Computed values

Compound & Symmetry & Theory & Result \\
\hline
HgSn2Bi2 & C2/m & r2SCAN+rVV10 & mean Bader basin volume (Hg) 26.8 Å³; mean Bader basin volume (Sn) 27.0 Å³; mean Bader basin volume (Bi) 31.5 Å³ \\
Zr11Rh4In9 & Cmmm & DFT (r2SCAN) & mean Bader basin volume (Zr) 16.7 Å³; mean Bader basin volume (Rh) 22.8 Å³; mean Bader basin volume (In) 24.9 Å³ \\
La2Pd3PtZn4 & P-4m2 & DFT (r2SCAN) & mean Bader basin volume (La) 22.0 Å³; mean Bader basin volume (Pd) 22.0 Å³; mean Bader basin volume (Pt) 23.2 Å³; mean Bader basin volume (Zn) 14.8 Å³ \\
Hg2SnS2Br2 & P2_1/c & r2SCAN+rVV10 & mean Bader basin volume (Hg) 24.6 Å³; mean Bader basin volume (Sn) 24.0 Å³; mean Bader basin volume (S) 25.7 Å³; mean Bader basin volume (Br) 35.1 Å³ \\
CsAuI2Cl2 & P2_1/c & r2SCAN+rVV10 & mean Bader basin volume (Cs) 39.3 Å³; mean Bader basin volume (Au) 25.4 Å³; mean Bader basin volume (I) 45.7 Å³; mean Bader basin volume (Cl) 34.2 Å³ \\
Ag5Si2Te7 & Cc & r2SCAN+rVV10 & mean Bader basin volume (Ag) 24.6 Å³; mean Bader basin volume (Si) 16.9 Å³; mean Bader basin volume (Te) 37.1 Å³ \\
SrVO2(SeO3)F & Pbca & DFT (r2SCAN) & mean Bader basin volume (Sr) 16.7 Å³; mean Bader basin volume (V) 6.6 Å³; mean Bader basin volume (Se) 15.5 Å³; mean Bader basin volume (O) 15.0 Å³; mean Bader basin volume (F) 13.1 Å³ \\
LiLaZr2N4 & Cmcm & DFT (r2SCAN) & mean Bader basin volume (Li) 2.5 Å³; mean Bader basin volume (La) 18.3 Å³; mean Bader basin volume (Zr) 10.9 Å³; mean Bader basin volume (N) 14.5 Å³ \\
Sc3FeAl3Ge2 & P-62m & DFT (r2SCAN) & mean Bader basin volume (Sc) 11.5 Å³; mean Bader basin volume (Fe) 27.6 Å³; mean Bader basin volume (Al) 10.9 Å³; mean Bader basin volume (Ge) 29.2 Å³ \\
Pt2Au & I4/mmm & DFT (r2SCAN) & mean Bader basin volume (Pt) 15.9 Å³; mean Bader basin volume (Au) 16.1 Å³ \\
RbRhNp2S4 & Cmcm & DFT (r2SCAN) & mean Bader basin volume (Rb) 25.4 Å³; mean Bader basin volume (Rh) 19.2 Å³; mean Bader basin volume (Np) 20.3 Å³; mean Bader basin volume (S) 26.7 Å³ \\
Al5Si & Cm & DFT (r2SCAN) & mean Bader basin volume (Al) 14.4 Å³; mean Bader basin volume (Si) 21.6 Å³ \\